Simulation summary

1. hexagonal Sb2Te (01-11) surface: rev-vdW-DF2 electron work function 4.4 eV
2. ordered Hf2.5Zr0.5C2 (11-2) surface (space group C2/m, No. 12): r²SCAN electron work function 3.5 eV
3. CaTi3Bi4 (001) surface (space group Fmmm, No. 69): r²SCAN electron work function 3.3 eV
4. Pt3Ge2 (space group Cmcm), (110) surface: PBEsol electron work function 4.8 eV
5. Pr2ErSi2 (201) surface (space group P4/mbm, No. 127): r²SCAN electron work function 3.4 eV
6. keithconnite (Pd20Te7), (11-23) surface: r2SCAN+rVV10 electron work function 4.8 eV
7. Mn5Ga6 (100) surface (space group C2/m, No. 12): r²SCAN electron work function 4.5 eV
8. W2C (111) surface (space group Pbcn, No. 60): r²SCAN electron work function 4.2 eV [measured: W2C (phase not stated): work function = 4.58 eV (thermionic emission)]
9. Fe5Pt6Ga (100) surface (space group Immm, No. 71): r²SCAN electron work function 4.8 eV
10. Sr3Zn4Ge4 (010) surface (space group Immm, No. 71): r²SCAN electron work function 3.7 eV
11. Nb6OsPd (312) surface (space group Pm-3, No. 200): r²SCAN electron work function 3.9 eV
12. TaGe2 (0001) surface (space group P6222, No. 180): PBEsol electron work function 4.4 eV
13. ThB6 (111) surface (space group Pm-3m, No. 221): r²SCAN electron work function 3.5 eV [measured: ThB6 (Pm-3m): work function = 2.92 eV (Richardson constant 0.3 A/cm2K2)]
14. Ti3Ge (100) surface (space group I-4, No. 82): r²SCAN electron work function 3.8 eV
15. Nb4MoSn2Si (211) surface (space group I4/mcm, No. 140): r²SCAN electron work function 3.9 eV
16. CoSn (21-30) surface (space group P63/mmc, No. 194): r²SCAN electron work function 4.6 eV
17. Cu8Au2Si (010) surface (space group C2/m, No. 12): r²SCAN electron work function 4.7 eV
18. SrLaAl (space group P63/mmc), (0001) surface: r²SCAN electron work function 2.3 eV
19. Tb3InC (110) surface (space group Pm-3m, No. 221): r²SCAN electron work function 2.3 eV
20. CuAu8 (301) surface (space group I4/mmm, No. 139): r²SCAN electron work function 5.2 eV
21. W2OsB2 (110) surface (space group Pnnm, No. 58): r²SCAN electron work function 4.8 eV
22. Mn4FeGe3 (11-22) surface (space group P-31m, No. 162): r²SCAN electron work function 4.3 eV
23. Sc3AsTe2 (01-18) surface (space group R-3m, No. 166): r2SCAN+rVV10 electron work function 3.5 eV
24. froodite (PdBi2), (40-1) surface: r²SCAN electron work function 4.0 eV